1. cubic TiPtCuIn (space group F$\bar{4}$3m, no. 216): r²SCAN (remark: metallic, and in good metals electrons carry most of the heat) B/G ratio 5.27, longitudinal acoustic velocity 4.30 km/s, transverse speed of sound 1.67 km/s, average speed of sound 1.90 km/s, characteristic Debye temperature Θ 225 K, κ$_{L}$,min 0.68 W/(m·K)
2. rhombohedral Zr$_{2}$Nb$_{3}$W (space group R$\bar{3}$m, no. 166): r²SCAN (remark: metallic, and in good metals electrons carry most of the heat) B/G ratio 4.07, longitudinal acoustic velocity 4.85 km/s, transverse speed of sound 2.09 km/s, average speed of sound 2.36 km/s, characteristic Debye temperature Θ 260 K, κ$_{L}$,min 0.69 W/(m·K)